First-principles data

Formula, Case, Theory, Remark, Result
bare W(110), "reaction Hf(NEtMe)4 → C12H31HfN4* + H* (by C-H scission; Hf(NEtMe)4 = tetrakis(ethylmethylamido)hafnium) at a full inhibitor layer of acetic acid (bound by AcOH → C2H3O2* + ½ H2; 7.4 per nm²), 1.48 nm² cell, gas at 10 Pa", transition-state theory on r2SCAN+rVV10, "not checked against measurements; from a constrained structure, not a true saddle; the final products' energy is unknown; the inhibitors move aside, over an unknown barrier; with estimated vibrations", "log10 of the net turnover frequency in s⁻¹ at 150 °C, neglecting competing reactions -41.7; log10 of the net turnover frequency in s⁻¹ at 250 °C, neglecting competing reactions -35.1; log10 of the net turnover frequency in s⁻¹ at 350 °C, neglecting competing reactions -30.6"
amorphous Si3N4 with surface densities of 4.3 NH2 and 4.3 NH per nm², "reaction ZrCl4 → ZrCl3* + Cl*, 1.16 nm² slab cell, gas phase at 10 Pa", transition-state theory on HSE06-D3(BJ)//r2SCAN+rVV10, "r2SCAN+rVV10 missed its lab check on sticking probabilities; its edge-sharing tetrahedra may be unusually reactive; one patch of a glass that a learned potential made; other bonds change too; the product can fall back, so it assumes a further step that takes 1 s; the slab has a lower form; with estimated vibrations", "log10 of the net turnover frequency in s⁻¹ at 150 °C, neglecting competing reactions -3.3; log10 of the net turnover frequency in s⁻¹ at 250 °C, neglecting competing reactions -1.0; log10 of the net turnover frequency in s⁻¹ at 350 °C, neglecting competing reactions -0.9; log10 of the net turnover frequency in s⁻¹ at 450 °C, neglecting competing reactions -0.8"
"Cu native-oxide surrogate, Cu2O(100) with 5.6 bridging OH per square nanometer", "reaction O-H* + MoOF4 → O-MoOF3* + HF, 1.43 nm² slab cell, gas phase at 10 Pa", transition-state theory on HSE06-D3(BJ)//r2SCAN+rVV10, r2SCAN+rVV10 missed its lab check on sticking probabilities; a lower path may exist; an electron probably moves on adsorption; its electronic state is in doubt, "log10 of the net turnover frequency in s⁻¹ at 150 °C, neglecting competing reactions 4.3; log10 of the net turnover frequency in s⁻¹ at 250 °C, neglecting competing reactions 4.2; log10 of the net turnover frequency in s⁻¹ at 350 °C, neglecting competing reactions 4.2; log10 of the net turnover frequency in s⁻¹ at 450 °C, neglecting competing reactions 4.1"
clean Ru(0001), "reaction Ru(tmm)(CO)3 → Ru(tmm)(CO)2* + CO* (Ru(tmm)(CO)3 = tricarbonyl(trimethylenemethane)ruthenium) at a full inhibitor layer of benzenethiol (bound by PhSH → C6H5* + S* + ½ H2; 1.9 per nm²), 1.57 nm² slab cell, gas phase at 10 Pa", transition-state theory on optB88-vdW//r2SCAN+rVV10, "not checked against measurements; from a constrained structure, not a true saddle; the inhibitors move aside, over an unknown barrier; the top may be a constrained point on the way into the layer; with estimated vibrations", "log10 of the net turnover frequency in s⁻¹ at 150 °C, neglecting competing reactions -4.1; log10 of the net turnover frequency in s⁻¹ at 250 °C, neglecting competing reactions -3.5; log10 of the net turnover frequency in s⁻¹ at 350 °C, neglecting competing reactions -3.1"
clean (100) surface of TiN, "reaction [C2F3O2]* + MoCl5 → Cl* + [C2F3O2]MoCl4* at a full inhibitor layer of CF3COOH (bound by CF3COOH → C2O2F3* + ½ H2; 5.6 per nm²), less one molecule per cell,, 1.78 nm² slab cell, gas phase at 10 Pa", transition-state theory on optB88-vdW//r2SCAN+rVV10, "not checked against measurements; from a constrained structure, not a true saddle; the final products' energy is unknown; with estimated vibrations", "log10 of the net turnover frequency in s⁻¹ at 250 °C, neglecting competing reactions -17.4; log10 of the net turnover frequency in s⁻¹ at 400 °C, neglecting competing reactions -14.0; log10 of the net turnover frequency in s⁻¹ at 550 °C, neglecting competing reactions -11.9"
bare Cu(111), "reaction RuO4 → RuO4* (between the inhibitors) at a full inhibitor layer of 1,2,4-triazole (bound by triazole → C2H2N3* + ½ H2; 5.4 per nm²), 1.48 nm² cell, gas at 10 Pa", transition-state theory on optB88-vdW//r2SCAN+rVV10, "not checked against measurements; a structure isn't fully relaxed; from a constrained structure, not a true saddle; the inhibitors move aside, over an unknown barrier; the top may be a constrained point on the way into the layer; with estimated vibrations", "log10 of the net turnover frequency in s⁻¹ at 150 °C, neglecting competing reactions 1.1; log10 of the net turnover frequency in s⁻¹ at 250 °C, neglecting competing reactions 0.3; log10 of the net turnover frequency in s⁻¹ at 350 °C, neglecting competing reactions -1.6"
amorphous TiO2 film surface with an areal OH density of 4.1/nm², "reaction C4H9S* + H2O → BuSH + OH* at a full inhibitor layer of butanethiol (bound by BuSH + OH* → C4H9S* + H2O; 2.7 per nm²), 1.46 nm² slab cell, gas phase at 10 Pa", transition-state theory on rev-vdW-DF2//r2SCAN+rVV10, r2SCAN+rVV10 missed its lab check on layers' densities and losses; one patch of a glass that a learned potential made; the loss may only thin the layer, "log10 of the net turnover frequency in s⁻¹ at 150 °C, neglecting competing reactions 3.0; log10 of the net turnover frequency in s⁻¹ at 250 °C, neglecting competing reactions 2.6; log10 of the net turnover frequency in s⁻¹ at 350 °C, neglecting competing reactions 2.4; log10 of the net turnover frequency in s⁻¹ at 450 °C, neglecting competing reactions 2.2"
"methylated amorphous SiO2 (a model of SiOCH), with 2.8 Si-CH3 and 1.4 OH per nm²", "reaction pyrrole → NC4H4* + H* (by N-H scission, opening one of the surface's Si-O bonds), 1.45 nm² cell, gas at 10 Pa", transition-state theory on r2SCAN+rVV10, "this method missed its lab check on sticking probabilities; one patch of a glass that a learned potential made; the product can fall back, so it assumes a further step that takes 1 s; the slab may have a lower form; with estimated vibrations", "log10 of the net turnover frequency in s⁻¹ at 150 °C, neglecting competing reactions -26.1; log10 of the net turnover frequency in s⁻¹ at 250 °C, neglecting competing reactions -23.7; log10 of the net turnover frequency in s⁻¹ at 350 °C, neglecting competing reactions -22.0; log10 of the net turnover frequency in s⁻¹ at 450 °C, neglecting competing reactions -20.8"
Si(100)-(2×1) surface with one NH2 and one H per dimer and all NH2 groups aligned on one side of the row, "reaction Si-H* + aniline → Si-NHPh* + H2, 1.18 nm² slab cell, gas phase at 10 Pa", transition-state theory on ωB97M-V//r2SCAN+rVV10, r2SCAN+rVV10 missed its lab check on sticking probabilities; with estimated vibrations, "log10 of the net turnover frequency in s⁻¹ at 150 °C, neglecting competing reactions -17.6; log10 of the net turnover frequency in s⁻¹ at 250 °C, neglecting competing reactions -14.5; log10 of the net turnover frequency in s⁻¹ at 350 °C, neglecting competing reactions -12.4; log10 of the net turnover frequency in s⁻¹ at 450 °C, neglecting competing reactions -10.9"
amorphous Al2O3 film surface with an areal OH density of 7.2/nm², "reaction triazole → C2H2N3* + H* (by N-H scission; triazole = 1,2,4-triazole), 1.11 nm² slab cell, gas phase at 10 Pa", transition-state theory on rev-vdW-DF2//r2SCAN+rVV10, "this method missed its lab check on sticking probabilities; includes a surface proton's move; one patch of a glass that a learned potential made; other bonds change too; the product can fall back, so it assumes a further step that takes 1 s; the slab has a lower form; with estimated vibrations", "log10 of the net turnover frequency in s⁻¹ at 150 °C, neglecting competing reactions -6.9; log10 of the net turnover frequency in s⁻¹ at 250 °C, neglecting competing reactions -6.4; log10 of the net turnover frequency in s⁻¹ at 350 °C, neglecting competing reactions -7.7; log10 of the net turnover frequency in s⁻¹ at 450 °C, neglecting competing reactions -8.6"
"Si0.5Ge0.5(100)-(2×1), with one Cl on each dimer atom", "reaction Cl* + Si2H6 → H* + SiH2(SiH3)Cl, 1.22 nm² cell, gas at 10 Pa", transition-state theory on HSE06-D3(BJ)//r2SCAN+rVV10, "r2SCAN+rVV10 missed its lab check on sticking probabilities; a lower path may exist; a lower, reacted state exists; one random arrangement of the alloy", "log10 of the net turnover frequency in s⁻¹ at 150 °C, neglecting competing reactions -13.0; log10 of the net turnover frequency in s⁻¹ at 250 °C, neglecting competing reactions -10.4; log10 of the net turnover frequency in s⁻¹ at 350 °C, neglecting competing reactions -8.6; log10 of the net turnover frequency in s⁻¹ at 450 °C, neglecting competing reactions -7.3"
bare Mo(110), "reaction InMe3 → InMe2* + Me* (InMe3 = trimethylindium) at a full inhibitor layer of aniline (bound by aniline → C6H6N* + ½ H2; 2.6 per nm²), 1.54 nm² cell, gas at 10 Pa", transition-state theory on optB88-vdW//r2SCAN+rVV10, "not checked against measurements; an unconfirmed saddle; its electronic state is in doubt; the product can fall back, so it assumes a further step that takes 1 s; with estimated vibrations", "log10 of the net turnover frequency in s⁻¹ at 150 °C, neglecting competing reactions -27.5; log10 of the net turnover frequency in s⁻¹ at 250 °C, neglecting competing reactions -25.1; log10 of the net turnover frequency in s⁻¹ at 350 °C, neglecting competing reactions -23.4"
amorphous HfO2 film surface with an areal OH density of 6.7/nm², "reaction O-H* + HfCp2Me2 → O-Hf(C5H5)Me2* + CpH (HfCp2Me2 = bis(cyclopentadienyl)dimethylhafnium) at a full inhibitor layer of acetylacetone (enol) (bound by Hacac + OH* → C5H7O2* + H2O; 3.3 per nm²), less one molecule per cell,, 1.19 nm² slab cell, gas phase at 10 Pa", transition-state theory on optB88-vdW//r2SCAN+rVV10, "not checked against measurements; from a constrained structure, not a true saddle; one patch of a glass that a learned potential made; the final products' energy is unknown; with estimated vibrations", "log10 of the net turnover frequency in s⁻¹ at 150 °C, neglecting competing reactions -42.1; log10 of the net turnover frequency in s⁻¹ at 250 °C, neglecting competing reactions -34.6; log10 of the net turnover frequency in s⁻¹ at 350 °C, neglecting competing reactions -29.4"
amorphous Ta2O5 film surface with an areal OH density of 4.7/nm², "reaction O-H* + Ru(tmm)(CO)3 → O-Ru(CO)3(tmm·H)* (Ru(tmm)(CO)3 = tricarbonyl(trimethylenemethane)ruthenium) at a full inhibitor layer of butanethiol (bound by BuSH + OH* → C4H9S* + H2O; 3.1 per nm²), 1.27 nm² slab cell, gas phase at 10 Pa", transition-state theory on optB88-vdW//r2SCAN+rVV10, "not checked against measurements; one patch of a glass that a learned potential made; the product can fall back, so it assumes a further step that takes 1 s; the slab has a lower form; with estimated vibrations", "log10 of the net turnover frequency in s⁻¹ at 150 °C, neglecting competing reactions -10.4; log10 of the net turnover frequency in s⁻¹ at 250 °C, neglecting competing reactions -8.8; log10 of the net turnover frequency in s⁻¹ at 350 °C, neglecting competing reactions -9.3"
amorphous WO3 with 4.1 × 10¹⁴ OH/cm² (model of W native oxide), "reaction [C2H3O2]* + Ru(tmm)(CO)3 → [C2H3O2]Ru(tmm)(CO)2* + CO (Ru(tmm)(CO)3 = tricarbonyl(trimethylenemethane)ruthenium) at a full inhibitor layer of acetic acid (bound by AcOH + OH* → C2H3O2* + H2O; 3.4 per nm²), 1.46 nm² slab cell, gas phase at 10 Pa", transition-state theory on rev-vdW-DF2//r2SCAN+rVV10, not checked against measurements; an unconfirmed saddle; one patch of a glass that a learned potential made; with estimated vibrations, "log10 of the net turnover frequency in s⁻¹ at 150 °C, neglecting competing reactions -18.1; log10 of the net turnover frequency in s⁻¹ at 250 °C, neglecting competing reactions -14.7; log10 of the net turnover frequency in s⁻¹ at 350 °C, neglecting competing reactions -12.5"